DFT results

In-Ga-O in the amorphous phase (In:Ga at. ratio 2:1), O atom (neighbours Ga at 1.87 Å (which has 4 O), Ga at 1.92 Å (5 O), In at 2.10 Å (6 O); 2.48 Å from the defect) at an O vacancy (charge +2; the missing O was bonded to 1 In and 2 Ga; nearest metals Ga at 2.1 Å, In at 2.2 Å, Ga at 2.6 Å, Ga at 2.8 Å and In at 3.6 Å) by r²SCAN with half a core hole (remark: such values missed their lab check; a learned potential made the glass; includes a lasting rearrangement of the glass) → ΔE$_{onset}$ (O K-edge XAS, relative to the same atom without the defect) 0.24 eV, change in oxygen K-edge X-ray absorption centroid energy from that of the same atom without the defect 0.11 eV
In-Zn-O in the amorphous phase (In:Zn at. ratio 1:5), O atom (of a hydroxyl; neighbours Zn at 1.99 Å (which has 4 O), Zn at 2.00 Å (4 O), Zn at 2.08 Å (4 O); H at 0.977 Å; 0.98 Å from the defect) at interstitial H (charge +1; as a hydroxyl; nearest metals Zn at 2.5 Å, Zn at 2.5 Å, Zn at 2.5 Å, Zn at 2.6 Å and Zn at 2.7 Å) by r²SCAN with half a core hole (remark: such values missed their lab check; a learned potential made the glass) → ΔE$_{onset}$ (O K-edge XAS, relative to the same atom without the defect) 2.60 eV, change in oxygen K-edge X-ray absorption centroid energy from that of the same atom without the defect 1.58 eV
In-Ga-O in the amorphous phase (In:Ga at. ratio 3:1), O atom (neighbours Ga at 1.91 Å (which has 4 O), Ga at 2.06 Å (5 O), In at 2.24 Å (6 O), In at 2.30 Å (5 O); 2.44 Å from the defect) at an O vacancy (charge 0; the missing O was bonded to 2 In and 1 Ga; nearest metals In at 1.9 Å, In at 2.1 Å, Ga at 2.1 Å, In at 3.4 Å and In at 3.5 Å) by LAK with a full core hole on r²SCAN geometries (remark: such values missed their lab check; a learned potential made the glass; it may ionize in a larger cell) → ΔE$_{onset}$ (O K-edge XAS, relative to the same atom without the defect) -0.46 eV, change in oxygen K-edge X-ray absorption centroid energy from that of the same atom without the defect -0.17 eV
InGaZnO$_4$ in the amorphous phase, O atom (of those within 4 Å) whose 1s level changes most at an O vacancy (charge +2) by LAK with a full core hole on r²SCAN geometries (remark: such values missed their lab check; a learned potential made the glass; some sites include a lasting rearrangement of the glass) → O K-edge XANES onset energy shift with respect to the same atom in the defect-free host, averaged over the 7 sites where the absorber is bonded to 1 In and 2 Ga 0.13 eV, site-matched ΔE$_0$ of the O K edge onset relative to the pristine host, averaged over 8 sites bonded to 1 In, 1 Ga and 1 Zn -0.15 eV, site-matched ΔE$_0$ of the O K edge onset relative to the pristine host, averaged over 11 sites bonded to 1 In, 1 Ga and 2 Zn 0.00 eV
Ga-Zn-O in the amorphous phase (Ga:Zn at. ratio 1:1), O atom (neighbours Ga at 1.85 Å (which has 3 O), Ga at 1.88 Å (4 O), Zn at 1.92 Å (3 O); 2.8 Å from the defect) at an O vacancy (charge 0; the missing O was bonded to 2 Ga and 2 Zn; nearest metals Zn at 1.7 Å, Ga at 1.8 Å, Ga at 1.8 Å, Zn at 2.6 Å and Zn at 3.1 Å) by LAK with a full core hole on r²SCAN geometries (remark: such values missed their lab check; a learned potential made the glass) → ΔE$_{onset}$ (O K-edge XAS, relative to the same atom without the defect) -0.31 eV, change in oxygen K-edge X-ray absorption centroid energy from that of the same atom without the defect 0.05 eV
a-In–Ga–Zn–O with cation ratio In:Ga:Zn = 4:1:1, O atom (of a hydroxyl; neighbours In at 2.16 Å (which has 6 O), In at 2.23 Å (5 O), In at 2.51 Å (6 O); H at 0.988 Å; 0.99 Å from the defect) at interstitial H (charge +1; as a hydroxyl; nearest metals Ga at 2.6 Å, In at 2.6 Å, In at 2.8 Å, In at 3.0 Å and In at 3.3 Å) by r²SCAN with a full core hole (remark: such values missed their lab check; a learned potential made the glass; the structure isn't a minimum in HSE06; includes a lasting rearrangement of the glass) → ΔE$_{onset}$ (O K-edge XAS, relative to the same atom without the defect) 1.05 eV, change in oxygen K-edge X-ray absorption centroid energy from that of the same atom without the defect 0.88 eV
In-Ga-O in the amorphous phase (In:Ga at. ratio 1:5), O atom (of a hydroxyl; neighbours Ga at 1.96 Å (which has 5 O), In at 2.15 Å (6 O); H at 0.995 Å; 1.0 Å from the defect) at interstitial H (charge +1; as a hydroxyl; nearest metals Ga at 2.4 Å, Ga at 2.5 Å, In at 2.5 Å, Ga at 2.8 Å and Ga at 2.9 Å) by r²SCAN with half a core hole (remark: such values missed their lab check; a learned potential made the glass) → ΔE$_{onset}$ (O K-edge XAS, relative to the same atom without the defect) 1.77 eV, change in oxygen K-edge X-ray absorption centroid energy from that of the same atom without the defect 1.22 eV
Ga-Zn-O in the amorphous phase (Ga:Zn at. ratio 2:1), O atom (neighbours Ga at 1.88 Å (which has 4 O), Ga at 1.88 Å (4 O), Ga at 2.03 Å (5 O); 3.34 Å from the defect) at an O vacancy (charge 0; the missing O was bonded to 2 Ga and 2 Zn; nearest metals Zn at 2.1 Å, Ga at 2.2 Å, Ga at 2.2 Å, Zn at 2.3 Å and Ga at 3.5 Å) by LAK with a full core hole on r²SCAN geometries (remark: such values missed their lab check; a learned potential made the glass) → ΔE$_{onset}$ (O K-edge XAS, relative to the same atom without the defect) -0.62 eV, change in oxygen K-edge X-ray absorption centroid energy from that of the same atom without the defect 0.38 eV
a-In–Ga–Zn–O with cation ratio In:Ga:Zn = 1:4:1, hydroxyl's O at interstitial H (charge +1) by r²SCAN with a full core hole (remark: such values missed their lab check; a learned potential made the glass; some sites include a lasting rearrangement of the glass) → O K-edge XANES onset energy shift with respect to the same atom in the defect-free host, averaged over the 6 sites where the absorber is bonded to 1 In and 1 Ga 1.98 eV, O K-edge XANES onset energy shift with respect to the same atom in the defect-free host, averaged over the 3 sites where the absorber is bonded to 1 In and 2 Ga 1.80 eV, site-matched ΔE$_0$ of the O K edge onset relative to the pristine host, averaged over 4 sites bonded to 1 In, 1 Ga and 1 Zn 1.96 eV, O K-edge absorption centroid shift relative to the same atom without the defect, averaged over 32 sites 0.88 eV, O K-edge absorption centroid shift relative to the same atom without the defect, minimum over 32 sites 0.29 eV, shift in the center of gravity of the O K-edge absorption spectrum relative to the same atom in the defect-free structure, highest value among 32 sites 1.49 eV
amorphous In-Ga-Zn oxide (In:Ga:Zn = 1:1:4), O atom (of a hydroxyl; neighbours Ga at 1.87 Å (which has 4 O), Ga at 1.94 Å (5 O); H at 0.990 Å; 0.99 Å from the defect) at interstitial H (charge +1; as a hydroxyl; nearest metals Zn at 2.3 Å, Ga at 2.4 Å, Zn at 2.5 Å, Ga at 2.6 Å and Zn at 3.1 Å) by LAK with a full core hole on r²SCAN geometries (remark: such values missed their lab check; a learned potential made the glass; includes a lasting rearrangement of the glass) → ΔE$_{onset}$ (O K-edge XAS, relative to the same atom without the defect) 1.77 eV, change in oxygen K-edge X-ray absorption centroid energy from that of the same atom without the defect 0.92 eV
In-Zn-O in the amorphous phase (In:Zn at. ratio 5:1), O atom (neighbours In at 2.11 Å (which has 5 O), In at 2.12 Å (5 O), In at 2.23 Å (6 O), In at 2.27 Å (6 O); 3.8 Å from the defect) at an O vacancy (charge +2; the missing O was bonded to 3 In; nearest metals In at 1.9 Å, In at 2.1 Å, In at 3.0 Å, In at 3.6 Å and In at 3.7 Å) by LAK with a full core hole on r²SCAN geometries (remark: such values missed their lab check; a learned potential made the glass; includes a lasting rearrangement of the glass) → ΔE$_{onset}$ (O K-edge XAS, relative to the same atom without the defect) -0.28 eV, change in oxygen K-edge X-ray absorption centroid energy from that of the same atom without the defect 0.59 eV
amorphous In-Ga-Zn oxide (In:Ga:Zn = 2:3:1), O atom (of a hydroxyl; neighbours In at 2.14 Å (which has 5 O), In at 2.37 Å (6 O), In at 2.43 Å (5 O); H at 0.986 Å; 0.99 Å from the defect) at interstitial H (charge +1; as a hydroxyl; nearest metals In at 2.5 Å, In at 2.6 Å, In at 2.8 Å, In at 2.9 Å and Ga at 3.1 Å) by LAK with a full core hole on r²SCAN geometries (remark: such values missed their lab check; a learned potential made the glass) → ΔE$_{onset}$ (O K-edge XAS, relative to the same atom without the defect) 2.21 eV, change in oxygen K-edge X-ray absorption centroid energy from that of the same atom without the defect 1.08 eV
a-In–Ga–Zn–O with cation ratio In:Ga:Zn = 3:2:1, O atom (neighbours Ga at 1.87 Å (which has 4 O), Zn at 1.91 Å (3 O), In at 2.18 Å (5 O), In at 2.48 Å (6 O); 2.47 Å from the defect) at an O vacancy (charge +2; the missing O was bonded to 2 In, 1 Ga and 1 Zn; nearest metals In at 2.3 Å, In at 2.3 Å, Ga at 2.3 Å, Zn at 2.4 Å and Ga at 3.6 Å) by r²SCAN with a full core hole (remark: such values missed their lab check; a learned potential made the glass; includes a lasting rearrangement of the glass) → ΔE$_{onset}$ (O K-edge XAS, relative to the same atom without the defect) 0.12 eV, change in oxygen K-edge X-ray absorption centroid energy from that of the same atom without the defect 0.00 eV
In-Zn-O in the amorphous phase (In:Zn at. ratio 2:1), O atom (neighbours Zn at 1.83 Å (which has 3 O), Zn at 1.97 Å (5 O), In at 2.04 Å (4 O); 2.59 Å from the defect) at an O vacancy (charge +2; the missing O was bonded to 1 In and 3 Zn; nearest metals Zn at 1.9 Å, Zn at 2.3 Å, Zn at 2.4 Å, In at 2.5 Å and In at 3.3 Å) by LAK with a full core hole on r²SCAN geometries (remark: such values missed their lab check; a learned potential made the glass) → ΔE$_{onset}$ (O K-edge XAS, relative to the same atom without the defect) 0.11 eV, change in oxygen K-edge X-ray absorption centroid energy from that of the same atom without the defect -0.30 eV
a-In–Ga–Zn–O with cation ratio In:Ga:Zn = 2:1:3, O atom (neighbours Zn at 1.98 Å (which has 4 O), Zn at 1.98 Å (4 O), Zn at 2.09 Å (4 O), In at 2.10 Å (5 O); 2.54 Å from the defect) at an O vacancy (charge +2; the missing O was bonded to 1 In, 1 Ga and 2 Zn; nearest metals Zn at 2.1 Å, Zn at 2.3 Å, In at 2.4 Å, Ga at 2.4 Å and Zn at 3.3 Å) by r²SCAN with half a core hole (remark: such values missed their lab check; a learned potential made the glass) → ΔE$_{onset}$ (O K-edge XAS, relative to the same atom without the defect) -0.41 eV, change in oxygen K-edge X-ray absorption centroid energy from that of the same atom without the defect 0.05 eV
amorphous Ga-Zn oxide (Ga:Zn = 1:2), O atom (neighbours Ga at 1.81 Å (which has 4 O), Zn at 1.91 Å (4 O), Zn at 1.93 Å (4 O); 3.76 Å from the defect) at an O vacancy (charge 0; the missing O was bonded to 2 Ga and 1 Zn; nearest metals Ga at 1.6 Å, Ga at 1.6 Å, Zn at 2.9 Å, Zn at 3.4 Å and Zn at 3.4 Å) by r²SCAN with a full core hole (remark: such values missed their lab check; a learned potential made the glass; includes a lasting rearrangement of the glass) → ΔE$_{onset}$ (O K-edge XAS, relative to the same atom without the defect) -0.20 eV, change in oxygen K-edge X-ray absorption centroid energy from that of the same atom without the defect 0.45 eV
In$_2$O$_3$ in the amorphous phase, O atom (of a hydroxyl; neighbours In at 2.11 Å (which has 6 O), In at 2.20 Å (6 O), In at 2.33 Å (6 O); H at 0.974 Å; 0.97 Å from the defect) at interstitial H (charge +1; as a hydroxyl; nearest metals In at 2.5 Å, In at 2.6 Å, In at 2.6 Å, In at 3.0 Å and In at 3.4 Å) by r²SCAN with half a core hole (remark: such values missed their lab check; a learned potential made the glass) → ΔE$_{onset}$ (O K-edge XAS, relative to the same atom without the defect) 2.85 eV, change in oxygen K-edge X-ray absorption centroid energy from that of the same atom without the defect 1.36 eV
a-In–Ga–Zn–O with cation ratio In:Ga:Zn = 10:1:1, O atom (neighbours In at 2.16 Å (which has 5 O), In at 2.18 Å (5 O), Zn at 2.22 Å (5 O), In at 2.29 Å (6 O); 2.15 Å from the defect) at an O vacancy (charge +2; the missing O was bonded to 2 In and 1 Zn; nearest metals Zn at 1.7 Å, In at 2.5 Å, In at 2.6 Å, In at 3.4 Å and In at 3.5 Å) by LAK with a full core hole on r²SCAN geometries (remark: such values missed their lab check; a learned potential made the glass) → ΔE$_{onset}$ (O K-edge XAS, relative to the same atom without the defect) -0.04 eV, change in oxygen K-edge X-ray absorption centroid energy from that of the same atom without the defect -0.14 eV
amorphous Ga-Zn oxide (Ga:Zn = 1:5), O atom (neighbours Ga at 1.83 Å (which has 4 O), Zn at 1.92 Å (4 O), Zn at 2.03 Å (4 O), Zn at 2.14 Å (3 O); 2.46 Å from the defect) at an O vacancy (charge 0; the missing O was bonded to 1 Ga and 2 Zn; nearest metals Zn at 1.6 Å, Zn at 1.6 Å, Ga at 2.4 Å, Zn at 2.7 Å and Zn at 2.8 Å) by r²SCAN with half a core hole (remark: such values missed their lab check; a learned potential made the glass) → ΔE$_{onset}$ (O K-edge XAS, relative to the same atom without the defect) -0.34 eV, change in oxygen K-edge X-ray absorption centroid energy from that of the same atom without the defect -0.27 eV
amorphous In-Ga-Zn oxide (In:Ga:Zn = 1:3:6), O atom (neighbours Ga at 1.90 Å (which has 4 O), Zn at 2.02 Å (4 O), In at 2.10 Å (5 O), Zn at 2.41 Å (5 O); 2.47 Å from the defect) at an O vacancy (charge 0; the missing O was bonded to 1 In, 1 Ga and 2 Zn; nearest metals Zn at 1.6 Å, Zn at 1.7 Å, In at 2.2 Å, Ga at 2.4 Å and Zn at 2.8 Å) by r²SCAN with half a core hole (remark: such values missed their lab check; a learned potential made the glass) → ΔE$_{onset}$ (O K-edge XAS, relative to the same atom without the defect) -0.32 eV, change in oxygen K-edge X-ray absorption centroid energy from that of the same atom without the defect -0.28 eV
Ga-Zn-O in the amorphous phase (Ga:Zn at. ratio 5:1), O atom (of a hydroxyl; neighbours Ga at 1.84 Å (which has 4 O), Ga at 1.95 Å (5 O); H at 0.977 Å; 0.98 Å from the defect) at interstitial H (charge +1; as a hydroxyl; nearest metals Ga at 2.4 Å, Ga at 2.4 Å, Ga at 2.8 Å, Zn at 2.9 Å and Ga at 3.0 Å) by r²SCAN with half a core hole (remark: such values missed their lab check; a learned potential made the glass) → ΔE$_{onset}$ (O K-edge XAS, relative to the same atom without the defect) 3.07 eV, change in oxygen K-edge X-ray absorption centroid energy from that of the same atom without the defect 1.79 eV
amorphous In-Zn oxide (In:Zn = 1:2), O atom (neighbours Zn at 2.00 Å (which has 4 O), Zn at 2.01 Å (4 O), Zn at 2.06 Å (4 O), In at 2.06 Å (4 O); 2.26 Å from the defect) at an O vacancy (charge +2; the missing O was bonded to 2 In and 2 Zn; nearest metals Zn at 2.2 Å, In at 2.5 Å, In at 2.6 Å, Zn at 2.7 Å and Zn at 3.1 Å) by r²SCAN with half a core hole (remark: such values missed their lab check; a learned potential made the glass) → ΔE$_{onset}$ (O K-edge XAS, relative to the same atom without the defect) -0.69 eV, change in oxygen K-edge X-ray absorption centroid energy from that of the same atom without the defect -0.44 eV
Ga$_2$O$_3$ in the amorphous phase, O atom (neighbours Ga at 1.82 Å (which has 4 O), Ga at 1.83 Å (4 O), Ga at 2.18 Å (5 O); 2.43 Å from the defect) at an O vacancy (charge +2; the missing O was bonded to 3 Ga; nearest metals Ga at 1.9 Å, Ga at 2.1 Å, Ga at 2.4 Å, Ga at 3.5 Å and Ga at 3.5 Å) by r²SCAN with half a core hole (remark: such values missed their lab check; a learned potential made the glass) → ΔE$_{onset}$ (O K-edge XAS, relative to the same atom without the defect) -0.29 eV, change in oxygen K-edge X-ray absorption centroid energy from that of the same atom without the defect -0.30 eV
a-In–Ga–Zn–O with cation ratio In:Ga:Zn = 5:1:6, O atom (neighbours Zn at 1.90 Å (which has 3 O), Zn at 1.95 Å (4 O), Zn at 1.98 Å (4 O), Zn at 2.09 Å (4 O); 2.61 Å from the defect) at an O vacancy (charge +2; the missing O was bonded to 2 In and 2 Zn; nearest metals Zn at 2.1 Å, In at 2.2 Å, In at 2.6 Å, Zn at 2.8 Å and Zn at 3.1 Å) by LAK with a full core hole on r²SCAN geometries (remark: such values missed their lab check; a learned potential made the glass) → ΔE$_{onset}$ (O K-edge XAS, relative to the same atom without the defect) -0.08 eV, change in oxygen K-edge X-ray absorption centroid energy from that of the same atom without the defect -0.10 eV